GGA-PBEsol run on SrSnS2 (strontium tin sulfide) (space group Pm, #6), in the SrGeS2 lattice finished: theoretical VBM–CBM gap = 0.49 eV
MS0 run on Ti2RuAl (space group Immm) finished: electronic density of states near the Fermi level (within about 0.2 eV) = 0.853 states/eV per atom, average Fermi velocity = 2.971 10⁵ m/s
HSE run on Pt2Se4TaTe2 (space group C2/m, #12) finished: electronic density of states near the Fermi level (within about 0.2 eV) = 0.595 states/eV per atom
SOGGA run on Ba2MgCa intermetallic (space group Imm2, #44) finished: average volume per atom = 40.1 Å³/atom